Computed values

We ran r2SCAN on Cr₂VBO₆ in P2₁/c and found that its D_calc is 4.69 g/cm3, its energy above the convex hull of competing phases is 19 meV atom⁻¹ and its atomisation energy per atom is 6.01 eV/atom. We ran r2SCAN on Mn₂SnO₆(2 1 0) surface in Pbcn and found that its specific surface energy is 1.41 J m-2. We ran a learned potential, on a structure that the potential relaxed and DFT didn't on ZrNbGe in P4/nmm and found that its V_MLIP (MLIP-relaxed geometry, not DFT-relaxed) is 18.38 Å3/atom, its MLFF formation energy E_form of the MLFF-optimised structure without DFT re-optimisation is -0.737 eV/atom and its MLIP energy above competing phases (MLIP-relaxed structure, no DFT relaxation) is 11 meV atom⁻¹. When a neutral missing selenium atom (VSe) in Rb₃Sc₃PoSe₅ in Cm is calculated with r2SCAN, the change in total supercell magnetisation on introducing a vacancy is 1.15 μB.